At the DD-PBE0 on HSE06 geometries level, a nearest-neighbor Li_Al–S_N pair in w-aluminium nitride (defect charge +2, electron spin 3/2, point symmetry close to C_3v) (remark: the ground state is unsure) shows a net spin magnetization summed over all Al sites of 0.05 electrons, a net spin magnetization summed over all Li sites of 0.10 electrons, a net spin magnetization summed over all N sites of 2.69 electrons and a net spin magnetization summed over all S sites of 0.17 electrons.
At the ωB97M-V/SMD//B3LYP-D4 level, the second transition state for Si-N bond cleavage in the silicon nitride cluster model Si(OH)3-NHSi(NH2)3 by H3PO4 in water (3 further explicit waters, etchant at 1 mol/L, associative path; at this point: Si-N breaks) shows a Si-N WBO (bond to leaving group) of 0.17, a partial charge on the central Si from IAO population analysis of 1.89 e and an IAO charge on the leaving N of -0.99 e.
According to DD-RSH-CAM, Cu_Mg in ZnMgSe2 [P-4m2] (atomically ordered alloy) (remark: less sure for a partly filled d or f shell; a charge may not be stable; this method missed its lab check) has an E(0/+2) - E_VBM of 0.20 eV and an E_CBM - E(0/+2) of 3.56 eV.
According to HSE06 on r2SCAN geometries, an In atom (bonded to 6 O; 2.60 Å from the defect) at an O vacancy (charge +2; the missing O was bonded to 4 In; nearest metals In at 2.2 Å, In at 2.4 Å, In at 2.6 Å, Ga at 2.7 Å and In at 2.8 Å) in amorphous oxide with a metal composition of In:Ga:Zn = 2:3:1 (remark: such values missed their lab check, which had only other elements; a learned potential made the glass) has a quadrupole coupling constant C_Q of ¹¹⁵In of 144 MHz.